First-principles data

Pt8MoCrV2 (space group Fmmm, no. 69) was studied in r²SCAN (remark: not the ground state; doubtful), where its average distance between Cr and its 12 nearest neighbours equals 2.754 Å.